With PBEsol ΔSCF on r2SCAN geometries, we obtain for Al on Ge's site next to a vacancy of O in α-quartz GeO2 [P3121] (charge +1, atom: O with 1 Al at 1.70 Å and 1 Ge at 1.71 Å, 1.7 Å from the defect) (remark: such values missed their lab check) an O 1s core-level shift relative to the perfect crystal of -0.39 eV.

Calculations on an O atom (bonded to 2 Si at 1.63 to 1.64 Å with an angle of 126°; 2.7 Å from the defect's centre; 1.1 Å into the amorphous SiO2 from the interface) at an O vacancy with added N (charge -1; 1.7 Å into the amorphous SiO2 from the interface) in a stack of amorphous InGaZnO4 with an amorphous SiO2 overlayer (model #2) with HSE06 ΔSCF (remark: atoms' shifts narrowly missed their lab check; one small model of the interface; includes this model's interface dipole) yield a core-level shift (CLS) of O 1s from its mean binding energy inside the pristine (defect-free) amorphous InGaZnO4 of 0.77 eV.

Calculations on Sr replacing Hf (Sr_Hf) in ordered Hf0.5Zr0.5O2 [No. 7] (polar orthorhombic phase, Hf and Zr in alternate (001) planes, charge 0, atom: O with 1 O at 1.49 Å, 1 Hf at 2.13 Å, 1 Zr at 2.19 Å and 1 Sr at 2.61 Å, 2.6 Å from the defect) with HSE06 ΔSCF on r2SCAN geometries (remark: such values missed their lab check) yield an oxygen 1s core-electron binding energy minus its value at the same site in the defect-free lattice of 3.38 eV and a ΔE_B(O 1s) relative to the perfect-crystal O site average of 3.14 eV.

With LAK ΔSCF on r2SCAN geometries, we obtain for an O atom (neighbours Zn at 1.94 Å (which has 4 O), Zn at 2.06 Å (4 O), Zn at 2.07 Å (4 O), In at 2.19 Å (5 O); 1.76 Å from the defect) at an O vacancy holding one H (charge +1; as H on metal; the missing O was bonded to 2 In and 2 Zn; nearest metals Zn at 1.9 Å, In at 2.0 Å, Zn at 2.3 Å, In at 2.4 Å and Zn at 3.3 Å) in amorphous In-Zn-O with In:Zn = 1:2 (remark: not checked against measurements; a learned potential made the glass; without the cell's charged background, about 0.2 eV higher per unit of positive charge) a XPS chemical shift ΔE_b of the O 1s level relative to its mean in the defect-free film of 0.08 eV.

Calculations on an O atom (bonded to 2 Ge at 1.69 to 1.88 Å with an angle of 122°; 1.9 Å from the defect's centre; 5.3 Å into the amorphous GeO2 from the interface) at a Ge dangling bond (backed by three O) (charge -1; 3.4 Å into the amorphous GeO2 from the interface) in a stack of GeO2-on-germanium system with (001) substrate orientation with HSE06 ΔSCF (remark: atoms' shifts narrowly missed their lab check; one small model of the interface) yield an O 1s chemical shift relative to the same atom in the absence of the defect of -2.00 eV.

Calculations on an O atom (of a hydroxyl; neighbours Zn at 2.06 Å (which has 4 O), Zn at 2.09 Å (4 O), In at 2.27 Å (4 O); H at 0.987 Å; 0.99 Å from the defect) at an O vacancy holding two H (charge +2; as one H on metal and a hydroxyl; the missing O was bonded to 2 In, 1 Ga and 1 Zn; nearest metals In at 2.2 Å, Zn at 2.2 Å, In at 2.3 Å, Ga at 2.3 Å and In at 3.4 Å) in amorphous oxide with a metal composition of In:Ga:Zn = 5:1:3 with LAK ΔSCF on r2SCAN geometries (remark: a learned potential made the glass; without the cell's charged background, about 0.2 eV higher per unit of positive charge) yield a XPS chemical shift ΔE_b of the O 1s level relative to its mean in the defect-free film of 1.75 eV.

Calculations on a random atom in amorphous Ga2O3 (defectless) with HSE06 ΔSCF on r2SCAN geometries (remark: not checked against measurements; a learned potential made the glass) yield a mean O 1s core-level binding-energy shift over 64 sites (relative to the O mean in the defect-free film) of -0.05 eV, a lowest of 64 site-resolved oxygen 1s binding-energy shifts, with the oxygen mean in the defect-free film taken as zero of -1.11 eV, an O 1s chemical shift with respect to the average O 1s binding energy in the defect-free film, highest of 64 sites of 0.96 eV, a 1σ spread of the O 1s core-level binding-energy shift over 64 sites of 0.50 eV, an O 1s BE shift vs. the defect-free film's O mean (average of the 3 sites with 2 Ga as bonded neighbors) of -0.77 eV and an O 1s BE shift vs. the defect-free film's O mean (average of the 56 sites with 3 Ga as bonded neighbors) of -0.01 eV.

Calculations on an O atom (bonded to 3 Hf at 2.06 to 2.22 Å; 2.2 Å from the defect's centre; 2.2 Å into the amorphous HfO2 from the interface) at an O vacancy with added H (charge +1; 1.2 Å into the amorphous HfO2 from the interface) in a stack of amorphous HfO2 on amorphous SiO2 with r2SCAN ΔSCF on HSE06 geometries (remark: atoms' shifts narrowly missed their lab check; one small model of the interface) yield an O 1s chemical shift relative to the same atom in the absence of the defect of 0.36 eV.

Calculations on an O atom (of a hydroxyl; neighbours In at 2.10 Å (which has 5 O), Zn at 2.26 Å (5 O), In at 2.28 Å (5 O); H at 0.990 Å; 0.99 Å from the defect) at an O vacancy holding two H (charge +2; as one H on metal and a hydroxyl; the missing O was bonded to 3 In and 1 Zn; nearest metals In at 2.2 Å, In at 2.4 Å, Zn at 2.5 Å, In at 3.1 Å and In at 3.2 Å) in amorphous oxide with a metal composition of In:Ga:Zn = 1:3:6 with LAK ΔSCF on r2SCAN geometries (remark: a learned potential made the glass; without the cell's charged background, about 0.2 eV higher per unit of positive charge) yield a XPS chemical shift ΔE_b of the O 1s level relative to its mean in the defect-free film of 1.25 eV.

With PBEsol ΔSCF on HSE06 geometries, we obtain for an O atom (bonded to 1 Si at 1.65 Å and 2 Ga at 1.98 to 2.00 Å; 3.0 Å from the defect's centre; 0.6 Å into the amorphous SiO2 from the interface at the Ga face (0001) of GaN) at an N vacancy with added O (charge +1; 1.3 Å into the GaN from the interface at the Ga face (0001) of GaN) in a stack of GaN with SiO2 films on its polar faces (remark: atoms' shifts narrowly missed their lab check; one small model of the interface) an O 1s chemical shift relative to the same atom in the absence of the defect of 0.72 eV, an initial-state contribution to the O 1s core-level shift relative to the same atom without the defect of 0.74 eV and a contribution of final-state screening to the oxygen 1s XPS shift compared with the same atom without the defect of -0.02 eV.

Calculations on an O atom (bonded to 2 Si at 1.65 to 1.66 Å with an angle of 144°; 6.9 Å from the defect's centre; 0.1 Å into the Si from the Si/SiO2 interface at the channel's upper face) at interstitial H (charge -1; 2.7 Å into the amorphous SiO2 from the SiO2/ZrO2 interface nearest the channel's upper face) in a stack of ZrO2/SiO2 on a (001)-oriented silicon substrate with PBEsol ΔSCF on HSE06 geometries (remark: atoms' shifts narrowly missed their lab check; one small model of the interface; includes this model's interface dipole) yield an O 1s BE shift vs. the mean BE inside defect-free a-SiO2 on the channel's top surface of -0.99 eV, an initial-state part of the O 1s CLS referenced to the defect-free amorphous SiO2 mean line on the channel's upper face of 0.05 eV and a screening contribution to the O 1s CLS vs. the mean line in defect-free amorphous SiO2 on the upper face of the channel of -1.04 eV.

With HSE06 ΔSCF on HSE06+D3(BJ) geometries, we obtain for an O atom (bonded to 2 Si at 1.61 Å with an angle of 137°; 5.3 Å from the defect's centre; 6.5 Å into the amorphous SiO2 from the interface) at an O vacancy (charge 0; 1.8 Å into the amorphous SiO2 from the interface) in a stack of amorphous SiO2 on monolayer MoS2 (remark: atoms' shifts narrowly missed their lab check; one small model of the interface) a core-level shift (CLS) of O 1s from its mean binding energy inside the pristine (defect-free) amorphous SiO2 of 0.05 eV.

With r2SCAN ΔSCF on r2SCAN+rVV10 geometries, we obtain for an O atom (bonded to C, and to Co of the surface; one of 2 alike) of intact adsorbed CoCp(CO)2 on pristine Co(0001) (1.19 nm⁻² coverage) (remark: not checked against measurements) a ΔE_B(O 1s) + Φ(adsorbate-free surface), relative to gaseous (C5H5)Co(CO)2, O bonded to C of -3.24 eV, an initial-state part of the O 1s shift (relative to O bonded to C in gaseous CoCp(CO)2, after adding the adsorbate-free surface's work function) of 0.02 eV and a final-state (screening) part of the O 1s shift (relative to O bonded to C in gaseous CoCp(CO)2, after adding the adsorbate-free surface's work function) of -3.26 eV.

Calculations on the complex formed by a vacancy on the Al sublattice and N replacing O (V_Al–N_O) in rhombohedral LaAlO3 [No. 167] (charge +2, atom: O with 1 N at 1.28 Å and 4 La at 2.67 to 3.00 Å, 1.3 Å from the defect) with PBEsol ΔSCF on r2SCAN geometries (remark: such values missed their lab check; less sure, as charge may have moved towards the hole) yield an O 1s core-level shift relative to the perfect crystal of 3.36 eV.

With LAK ΔSCF on r2SCAN geometries, we obtain for an O atom (neighbours Ga at 1.87 Å (which has 4 O), Zn at 1.89 Å (3 O), Zn at 1.99 Å (4 O), Zn at 2.37 Å (4 O); 2.66 Å from the defect) at an O vacancy (charge +2; the missing O was bonded to 1 Ga and 2 Zn; nearest metals Zn at 2.2 Å, Zn at 2.3 Å, Ga at 2.7 Å, Ga at 3.1 Å and Zn at 3.3 Å) in amorphous Ga-Zn-O with Ga:Zn = 1:5 (remark: not checked against measurements; a learned potential made the glass; includes a lasting rearrangement of the glass; without the cell's charged background, about 0.2 eV higher per unit of positive charge) a XPS chemical shift ΔE_b of the O 1s level relative to its mean in the defect-free film of 0.59 eV.

With PBEsol ΔSCF on r2SCAN+rVV10 geometries, we obtain for an O atom (in C6H15O3Ti; bonded to C and Ti) of the adsorbed product of the step O-Ti(OiPr)3* + H2O → O-Ti(OH)(OiPr)2* + iPrOH (earlier: Ti(OiPr)4 binds at O-H and loses OiPr as iPrOH) on a-InGaZnO4 (6.9 OH/nm²) (0.86 nm⁻² coverage) (remark: not checked against measurements; one small patch, and a learned potential made the glass; the surface is metastable, as it has a lower form; the product may have lower forms) an oxygen 1s core-level binding-energy shift relative to O bonded to C and Ti in gaseous Ti(OiPr)4 of -0.45 eV.

With HSE06 ΔSCF, we obtain for an O atom (bonded to 1 Zn at 1.95 Å and 2 Hf at 2.09 to 2.16 Å; 3.1 Å from the defect's centre; 0.2 Å into the amorphous HfO2 from the interface) at interstitial O (charge -2; 0.8 Å into the amorphous In3GaZn2O8 from the interface) in a stack of amorphous In3GaZn2O8 capped with amorphous HfO2 (remark: atoms' shifts narrowly missed their lab check; one small model of the interface; includes a wider rearrangement of the stack) an O 1s chemical shift relative to the same atom in the absence of the defect of -0.26 eV.

Calculations on an O atom (neighbours Ga at 1.86 Å (which has 4 O), In at 2.23 Å (5 O), In at 2.26 Å (6 O), In at 2.59 Å (6 O); 2.4 Å from the defect) at an O vacancy (charge +2; the missing O was bonded to 3 In and 1 Ga; nearest metals In at 1.9 Å, In at 2.2 Å, Ga at 2.4 Å, In at 2.6 Å and In at 3.3 Å) in amorphous In-Ga-O with In:Ga = 3:1 with LAK ΔSCF on r2SCAN geometries (remark: not checked against measurements; a learned potential made the glass; without the cell's charged background, about 0.2 eV higher per unit of positive charge) yield a XPS chemical shift ΔE_b of the O 1s level relative to its mean in the defect-free film of 0.81 eV.

Calculations on an O atom (bonded to 3 Si at 1.75 to 1.92 Å; 4.7 Å from the defect's centre; 0.7 Å into the amorphous Si4O5N2 from the interface) at an N vacancy (charge +1; 1.6 Å into the amorphous Si4O5N2 from the interface) in a stack of Si4O5N2 on Si(001) with r2SCAN ΔSCF on HSE06 geometries (remark: atoms' shifts narrowly missed their lab check; one small model of the interface) yield a core-level shift (CLS) of O 1s from its mean binding energy inside the pristine (defect-free) amorphous Si4O5N2 of 1.16 eV.

With r2SCAN ΔSCF on HSE06 geometries, we obtain for an O atom (bonded to 1 Zn at 1.95 Å, 1 Ga at 1.97 Å and 1 In at 2.21 Å; 2.9 Å from the defect's centre; 5.4 Å into the amorphous InGaZnO4 from the interface) at interstitial O (charge -2; 6.4 Å into the amorphous InGaZnO4 from the interface) in a stack of amorphous InGaZnO4 capped with amorphous Al2O3 (remark: atoms' shifts narrowly missed their lab check; one small model of the interface; includes a wider rearrangement of the stack) a core-level shift (CLS) of O 1s from its mean binding energy inside the pristine (defect-free) amorphous InGaZnO4 of -1.01 eV.

Calculations on an O atom (neighbours Ga at 1.87 Å (which has 4 O), In at 2.11 Å (5 O), In at 2.22 Å (5 O); 2.62 Å from the defect) at an O vacancy holding one H (charge +1; as H on metal; the missing O was bonded to 1 In and 2 Ga; nearest metals Ga at 1.8 Å, Ga at 1.9 Å, In at 2.4 Å, Ga at 3.2 Å and Ga at 3.5 Å) in amorphous oxide with a metal composition of In:Ga:Zn = 1:4:1 with LAK ΔSCF on r2SCAN geometries (remark: not checked against measurements; a learned potential made the glass; without the cell's charged background, about 0.2 eV higher per unit of positive charge) yield a XPS chemical shift ΔE_b of the O 1s level relative to its mean in the defect-free film of 0.25 eV.

With r2SCAN ΔSCF, we obtain for the complex formed by Nb replacing Ti and Al replacing Ti (Nb_Ti–Al_Ti) in tetragonal SrTiO3 [No. 140] (charge 0, atom: O with 1 Al at 1.92 Å, 1 Nb at 1.96 Å and 4 Sr at 2.74 to 2.82 Å, 1.9 Å from the defect) (remark: such values missed their lab check) an oxygen 1s core-electron binding energy minus its value at the same site in the defect-free lattice of 0.32 eV, a ΔE_B(O 1s) relative to the perfect-crystal O site average of 0.32 eV, an initial-state contribution to the O 1s core-level shift relative to the same site in the perfect crystal of 0.06 eV and a core-hole screening component of the oxygen 1s XPS chemical shift vs. the same crystallographic site in the defect-free crystal of 0.26 eV.

Calculations on an O atom (neighbours Ga at 1.86 Å (which has 5 O), Ga at 1.98 Å (4 O), In at 2.07 Å (5 O); 2.44 Å from the defect) at interstitial H (charge -1; as H on metal; nearest metals Ga at 1.6 Å, Ga at 2.0 Å, Ga at 2.9 Å, Ga at 3.0 Å and In at 3.1 Å) in amorphous In-Ga-O with In:Ga = 1:2 with LAK ΔSCF on r2SCAN geometries (remark: not checked against measurements; a learned potential made the glass; usually not the lowest form at this charge; without the cell's charged background, about 0.2 eV higher per unit of positive charge) yield a XPS chemical shift ΔE_b of the O 1s level relative to its mean in the defect-free film of -0.40 eV.

With r2SCAN ΔSCF, we obtain for an O atom (neighbours Ga at 1.88 Å (which has 5 O), In at 2.08 Å (5 O), In at 2.10 Å (6 O)) in amorphous oxide with a metal composition of In:Ga:Zn = 3:2:1 (undefected host, quenched structure no. 8) (remark: not checked against measurements; a learned potential made the glass) a XPS chemical shift ΔE_b of the O 1s level relative to its mean in the defect-free film of -0.46 eV.